DFT results

GeSiN2O (Cm), (010) surface, 4.5 Å thick film by DFT (r2SCAN) → CBM depth below vacuum 5.38 eV